Computed values

BaP8 (P-1, #2), H in an interstitial position (H(i)); r2SCAN with HSE06 band edges; (+/−) transition level above the valence band: 1.00 eV; (+/−) transition level below the conduction band: 0.44 eV
MgCd2S3 (Imm2, #44), Tb at the Cd position (Tb(Cd)); r2SCAN with HSE06 band edges (remark: 4f levels left out); (+/0) donor level above the valence band: 2.73 eV; (+/0) donor level below the conduction band: 0.05 eV
TaTe4I (P-1, #2), I vacancy (V(I)); r2SCAN+rVV10 with HSE06 band edges; (+/0) donor level above the valence band: 0.66 eV; (+/0) donor level below the conduction band: 0.02 eV
Ba2Mg3F10 (C2/m, #12), Ba-on-Mg antisite defect (Ba(Mg)), Wyckoff site 4i, x = 0.43, y = 0, z = 0.55; DD-RSH-CAM (remark: further charges may be stable); (+/0) donor level above the valence band: 3.90 eV; (+/0) donor level below the conduction band: 9.51 eV; (0/2−) transition level above the valence band: 12.47 eV; (0/2−) transition level below the conduction band: 0.93 eV
ordered Ga0.25Al0.75As (P-43m, #215), As vacancy (V(As)); DD-RSH-CAM (remark: further charges may be stable); (3+/+) transition level above the valence band: 0.44 eV; (3+/+) transition level below the conduction band: 1.67 eV; (+/−) transition level above the valence band: 1.22 eV; (+/−) transition level below the conduction band: 0.89 eV
Na2HgO2 (I4/mmm), N on O's site; r2SCAN with HSE06 band edges; (2+/+) double donor level above the valence band: 0.57 eV; (2+/+) double donor level below the conduction band: 2.39 eV; (+/0) donor level above the valence band: 0.81 eV; (+/0) donor level below the conduction band: 2.15 eV; (0/−) acceptor level above the valence band: 2.44 eV; (0/−) acceptor level below the conduction band: 0.52 eV
chalcopyrite copper thiogallate, S vacancy (V(S)); DD-RSH-CAM; (0/−) acceptor level above the valence band: 2.19 eV; (0/−) acceptor level below the conduction band: 0.58 eV; (−/2−) double acceptor level above the valence band: 2.40 eV; (−/2−) double acceptor level below the conduction band: 0.36 eV
Ag3NbS4 (P-43m, #215), Ag self-interstitial (Ag(i)); HSE06 hybrid DFT (remark: further charges may be stable); (+/0) donor level above the valence band: 1.91 eV; (+/0) donor level below the conduction band: 0.65 eV
monoclinic gallium sesquioxide, N at the O position complexed with Ca at the Ga position (N(O)–Ca(Ga)); r2SCAN meta-GGA; (−/2−) double acceptor level above the valence band: 2.16 eV
ordered AgTe0.5S1.5 (Cc, #9), Cl at the S position (Cl(S)), position 4a, x/a = 0.26, y/b = 0.46, z/c = 0.68; HSE06 hybrid DFT; (+/0) donor level above the valence band: 1.16 eV; (+/0) donor level below the conduction band: 1.11 eV; (0/−) acceptor level above the valence band: 1.22 eV; (0/−) acceptor level below the conduction band: 1.05 eV
wurtzite-stannite Cu2MgSiS4, P at the Si position (P(Si)); r2SCAN with HSE06 band edges; (+/0) donor level above the valence band: 1.70 eV; (+/0) donor level below the conduction band: 1.36 eV; (0/−) acceptor level above the valence band: 1.74 eV; (0/−) acceptor level below the conduction band: 1.33 eV; (−/2−) double acceptor level above the valence band: 2.98 eV; (−/2−) double acceptor level below the conduction band: 0.09 eV
Zn(NH3)CO3 (Pna2_1, #33), Li at the Zn position (Li(Zn)); HSE06 hybrid DFT (remark: further charges may be stable); (0/−) acceptor level above the valence band: 1.04 eV; (0/−) acceptor level below the conduction band: 4.77 eV